DFT results

[a mean-field microkinetic model on rev-vdW-DF2 (worse than guessing on published processes)] thermal ALD of NiSi on Ni/Si-terminated NiSi(111) from Ni(dmap)2, then Si2H6, doses: 10 Pa for 2 s then 100 Pa for 10 s, with 5 s purges, dmap: 1-dimethylamino-2-propoxide (remark: this model missed its lab check; the precursor already loosens a ligand as it lands; the model has no sink for the precursor's carbon, so any that stays limits growth; saturation is unsure, as dense layers rebuild the surface; no growth of NiSi, with solid C favoured; that may be false, as this functional puts deposition too far uphill; not yet steady): net Ni GPC at 200 °C = 0.0083 atoms/nm², net Si GPC at 200 °C = 0.017 atoms/nm²
[transition-state theory with Eckart tunneling on PW6B95-D3(BJ)//ωB97X-D3(BJ)] abstraction reaction WCl6 + H → WCl5 + HCl in the gas phase (remark: not checked against measurements; a lower saddle may exist; strong spin-orbit coupling is left out): log10 of the high-pressure-limit rate constant (cm³ molecule⁻¹ s⁻¹) at 100 °C = -9.6, log10 of the high-pressure-limit rate constant (cm³ molecule⁻¹ s⁻¹) at 200 °C = -9.5, log10 of the high-pressure-limit rate constant (cm³ molecule⁻¹ s⁻¹) at 300 °C = -9.5, log10 of the high-pressure-limit rate constant (cm³ molecule⁻¹ s⁻¹) at 400 °C = -9.4
[TASK] interstitial H near the interface of amorphous Al2O3 on amorphous InGaZnO4, 5.2 Å into the amorphous Al2O3 from interface 2, bonded to 1 O at charge +1, bonded to 1 Al at charge -1 (remark: one site in one model; a metastable level in HSE06; the same calculation in HSE06 missed its lab check): ε(0/-1) − E_VBM, a-InGaZnO4 = 1.03 eV
[HSE06-D3(BJ)//r2SCAN+rVV10] amorphous Ta2O5 film surface with an areal OH density of 4.7/nm², bis(2,4-dimethylpentadienyl)ruthenium adsorbed, 1.27 nm² cell (remark: not checked against measurements; one patch of a glass that a learned potential made; the slab has a lower form): molecular E_ads, negative for exothermic adsorption = -1.58 eV
[RPBE//r2SCAN+rVV10] hydroxylated α-cristobalite SiO2(101) with 4.9 single silanols per nm², reaction O-GaEt2* + H2O → O-GaEt(OH)* + C2H6 (co-reactant's ligand exchange; following O-H* + GaEt3 → O-GaEt2* + C2H6; the grafted Ga is bonded to one O and one OH of the surface), 1.63 nm² cell (remark: r2SCAN+rVV10 missed its lab check on barriers): activation energy from the adsorbed state = 1.21 eV, energy of the transition state above the separated reactants = 0.63 eV, reverse reaction barrier relative to the adsorbed product state = 1.46 eV
[r²SCAN] a-In-Ga-O (cation ratio In:Ga = 1:1), O atom (bonded to 1 In and 3 Ga; 3.61 Å from the defect) at interstitial H (charge -1; as a hydroxyl; nearest metals In at 2.4 Å, In at 2.5 Å, Ga at 2.8 Å, In at 2.9 Å and In at 3.0 Å) (remark: such values missed their lab check; a learned potential made the glass; it may ionize in a larger cell; metals trap two of the electrons, and in HSE06 such forms are almost never as stable as charge +1; includes a lasting rearrangement of the glass): ¹⁷O NMR quadrupolar coupling parameter C_Q = -2.82 MHz, quadrupolar asymmetry = 0.83
[HSE] cubic SZn, missing Zn atom complexed with a missing Zn atom, in its lowest form at each charge (remark: the pair may not be bound; not checked against measurements): lowest principal elastic dipole moment at charge -3 and E_F = E_v (positive sign: defect expands the lattice) = -7.0 eV, P_2 (principal elastic dipole components ordered P_1 ≤ P_2 ≤ P_3, positive = expansive), q = -3, E_F = E_VBM = -4.9 eV, elastic dipole tensor, max. principal value (q = -3, E_F at VBM, > 0 for expansion) = -3.8 eV
[r²SCAN] F_O in a-InGaZnO4 (cooling rate 270 K/ps), charge +1, as a fluoride ion, with F bonded to Zn at 2.07 Å, In at 2.22 Å, In at 2.27 Å (remark: a learned potential made the glass): highest harmonic vibrational frequency of the defect atoms (host fixed) = 339 cm^-1, net charge on that F (Bader partitioning) = -0.79 e
[DLPNO-CCSD(T)/CBS//B3LYP-D4 plus ωB97M-V/SMD solvation] Si(SiH3)F2-H + HO2⁻ reaction (aqueous Si-H oxidation, cluster model of Si), 3 further explicit waters, etchant at 1 mol/L, multistep oxidation (remark: this method missed its lab check; the change with temperature is unreliable): common logarithm of the transition-state theory (TST) rate per bond per second in 1 molar etchant at 80 °C = 5.1
[B2GP-PLYP-D3(BJ)//ωB97X-D3(BJ)] electron-induced fragmentation of gas-phase YF into F⁺, a neutral yttrium atom and 2 outgoing electrons (remark: not checked against measurements; an atom's spin-orbit lowering may be too small): thermodynamic threshold (T = 0 K) = 24.29 eV
[r2SCAN-D4//ωB97X-D3(BJ)] gas-phase dissociative electron attachment e⁻ + InMe2(OCH2CF3) → InMe2⁻ + OCH2CF3 (remark: not checked against measurements): thermodynamic threshold (T = 0 K) = 2.34 eV
[rev-vdW-DF2//r2SCAN+rVV10] amorphous Si3N4 with 4.3 NH2 and 4.3 NH per nm², reaction N-[C2H6ClSi]* + MoO2Cl2 → N-MoOCl2(O[C2H6ClSi])* at a full inhibitor layer of dichlorodimethylsilane (bound by SiMe2Cl2 + H* → SiC2H6Cl* + HCl; 2.6 per nm²), 1.16 nm² cell (remark: not checked against measurements; an unconfirmed saddle; its edge-sharing tetrahedra may be unusually reactive; one patch of a glass that a learned potential made; the slab has a lower form): saddle-point energy relative to the isolated reactants = 1.60 eV, activation barrier from the adsorbed state = 2.15 eV
[HSE] HfO2 (Pca21), Ir on Hf's site, with the pure elements as reservoirs (remark: a hybrid suits this metal reservoir poorly; not checked against measurements): formation energy in the -1 charge state with the Fermi level at the valence band maximum = 12.76 eV, formation energy in the -3 charge state with the Fermi level at the valence band maximum = 21.11 eV
[PBE0-D3(BJ)//ωB97X-D3(BJ)] gas-phase dissociative ionization e⁻ + SnEt2Cl → SnEt2 + Cl⁺ + 2 e⁻ (remark: not checked against measurements): thermodynamic threshold (T = 0 K) = 16.14 eV
[PBE0-D3(BJ)//ωB97X-D3(BJ)] homolytic cleavage of the Al–Br bond in gaseous AlBr (remark: not checked against measurements): D_0 = 4.45 eV
[ωB97M-V//r2SCAN+rVV10 with a CCSD(T) cluster correction] H-covered Si(001)-2×1, with its top three layers of Ge, reaction H* + H* → H2(g) (recombinative desorption; both atoms leave one Ge atom) with both atoms from the first of two neighbouring top atoms that aren't dimerised (GeH-H and GeH-H), 2.36 nm² cell (remark: not checked against measurements): reaction energy with products at infinite separation = 1.07 eV, reaction energy with products still adsorbed = 1.27 eV
[r2SCAN+rVV10] Zr(NEtMe)4 adsorbed on fluorinated β-Ga2O3(010), with 2.9 terminal F and 8.7 bridging F per nm², coverage 0.49 per nm², intact (remark: the surface is metastable, as it has a lower form; a bond of the surface opens): shortest bond length between an Zr atom of the adsorbate and an F atom of the surface = 2.14 Å, shortest bond length between an N atom of the adsorbate and an Ga atom of the surface = 2.02 Å, largest change in d(Zr–N) from the free to the adsorbed molecule = 0.257 Å, largest change in d(C–N) from the free to the adsorbed molecule = 0.064 Å, largest change in d(C–H) from the free to the adsorbed molecule = -0.021 Å
[PBEsol + Boltzmann transport with a constant mean free path] YAlGe (Cmcm), r2SCAN structure, axes a < c < b (remark: not checked against measurements): orbital MR (B ⊥ I, Bλ = 100 T nm, three-axis average) = 1.7 %, orbital MR (B ⊥ I, Bλ = 1000 T nm, three-axis average) = 41 %, longitudinal orbital MR (three-axis average, field × mean free path = 100 T nm) = 0.61 %, longitudinal orbital MR (three-axis average, field × mean free path = 1000 T nm) = 15 %
[HSE] HfZrO4 (Pc), Mn on Hf's site, net spin 3 μB at charge 0 and 4 μB at charge -1 (remark: such barriers missed their lab check, and real ones can be far lower): non-radiative electron-capture barrier by Marcus theory, starting from charge state 0 = 0.98 eV
[HSE06 on r2SCAN geometries] amorphous oxide with a metal composition of In:Ga:Zn = 1:3:6, Zn atom (bonded to 3 O at 1.83 to 1.90 Å), defect-free, quenched sample 3 (remark: such values missed their lab check; a learned potential made the glass): zinc-67 quadrupolar coupling C_Q = 57.5 MHz
[r²SCAN] 211 MAX phase AlCTa2, r2SCAN structure: Fermi velocity averaged over the Fermi surface = 7.08 ×10⁵ m/s
[PBEsol on HSE06 geometries] nitrided SiO2 on the polar faces of 4H-SiC, interstitial H (charge -1; 5.3 Å into the amorphous SiO2 from the interface at the Si face (0001) of 4H-SiC; nearest its centre are H at 0.0 Å, Si at 1.5 Å and O at 2.5 Å) in a stack (remark: atoms' shifts narrowly missed their lab check; one small model of the interface; atoms move off their sites): initial-state contribution to the defect-induced Si 2p binding-energy shift of an atom 1.5 Å from the defect's center = -1.45 eV, initial-state O 1s BE shift due to the defect for the atom with the 3rd highest of 3 distinct values 2.5 Å from its center = -1.41 eV, initial-state O 1s core-level shift (CLS) in binding energy due to the defect for a single atom at 2.5 Å from its centre (2nd highest in value of 3 inequivalent sites there) = -0.91 eV, change in O 1s binding energy on introducing the defect (initial-state model, single-atom value, highest among 3 kinds of site 2.5 Å from the defect centre) = -0.77 eV, defect-induced initial-state O 1s binding-energy shift for one atom 2.8 Å from the defect center (lower-valued of 2 site types at that distance) = -0.58 eV, initial-state O 1s core-level shift (CLS) in binding energy due to the defect for a single atom at 2.8 Å from its centre (higher in value of 2 inequivalent sites there) = -0.44 eV
[scalar-relativistic ωB97M-V] an isolated pair of neutral S and Y atoms, lowest electronic state found, head-on collision, by centre-of-mass energy (remark: not checked against measurements): distance of closest approach r_0 at E = 1 eV = 1.732 Å, distance of closest approach r_0 at E = 3 eV = 1.675 Å, distance of closest approach r_0 at E = 10 eV = 1.538 Å, distance of closest approach r_0 at E = 30 eV = 1.323 Å, distance of closest approach r_0 at E = 100 eV = 1.043 Å, distance of closest approach r_0 at E = 300 eV = 0.782 Å
[HSE] rhombohedral Sb2Te3, Ge incorporated on the Sb sublattice (remark: this method missed its lab check): most positive stable charge state = 0.00 e, lowest charge state that is stable = -1 e
[transition-state theory on CCSD(T)//PBE0-D3(BJ)] gas-phase reaction Si(OMe)3(OiPr) → Si(OH)(OMe)3 + propene (remark: not checked against measurements): log10 of the first-order rate coefficient at the high-pressure limit, in s⁻¹, at 200 °C = -14.9, log10 of the first-order rate coefficient at the high-pressure limit, in s⁻¹, at 300 °C = -9.9, log10 of the first-order rate coefficient at the high-pressure limit, in s⁻¹, at 400 °C = -6.3
[PBE0-D3(BJ)] gas-phase reaction V(NH2)4 → V(NH2)3 + NH2: initial-state V-N bond length for the ligand that is lost = 1.847 Å, total Wiberg-Mayer bond order to the leaving ligand = 1.02, relaxed force constant of the cleaved bond, before cleavage = 335 N/m, net Bader charge on the leaving group in the reactant = -0.51 e, electronic dissociation energy with fragments kept at their geometries in the reactant = 350 kJ/mol
[r2SCAN+rVV10] unsupported (100) nanosheet comprising 6 cationic layers of m-ZrO2 (P21/c), at -1.5% biaxial strain, bare (remark: not checked against measurements): cation layer 1–2 spacing (surface layer = 1, avg. of both sides) = 2.255 Å, cation layer 2–3 spacing (surface layer = 1, avg. of both sides) = 2.829 Å, cation layer 3–4 spacing (surface layer = 1, avg. of both sides) = 2.292 Å
[rev-vdW-DF2] the reaction SiHF3* → SiHF2* + F* on Mo(110) (remark: not checked against measurements): ΔE_r (each adsorbed species calculated separately) = -1.25 eV
[DFT-LDA] wurtzite GaN with 33.3% La on the cation sublattice, (0001) film at -2% biaxial strain, one quasi-random Ga32La16N48 cell (remark: the same calculation in r2SCAN+rVV10 missed its lab check): ion-clamped dielectric constant perpendicular to c = 7.54, out-of-plane optical dielectric constant (parallel to c) = 7.65
[ωB97X-D3(BJ)] gaseous VH⁺, quartet, cation of: vanadium monohydride: distance between V and H = 1.630 Å
[DD-PBE0] substitutional fluorine impurity (F_O) in an amorphous oxide of In and Ga in the atomic ratio 1:5, at an O site originally bonded to Ga at 1.87 Å, Ga at 1.91 Å, Ga at 1.92 Å (remark: a learned potential made the glass; not checked against measurements; one site in one model; includes a lasting rearrangement of the glass): incorporation energy of ½F2 into the O vacancy (initial charge 0, final charge +1, Fermi energy at the CBM, negative if exothermic) = -3.95 eV, incorporation energy of ½F2 into the O vacancy (initial charge +2, final charge +1, Fermi energy at the CBM, negative if exothermic) = -4.59 eV
[r²SCAN] In segregant at the N-terminated Cu(111)/TiN(111) coincidence interface, one solute atom per 0.66 nm², matched at 4:3 surface cells, rotated by 30°, TiN strained by -2.4% and -2.4% (remark: not checked against measurements; an idealized interface, with no sites tried inside the TiN): free-surface segregation energy in copper, solute on the Cu fracture surface, referenced to a bulk substitutional site (negative if bound) = -1.23 eV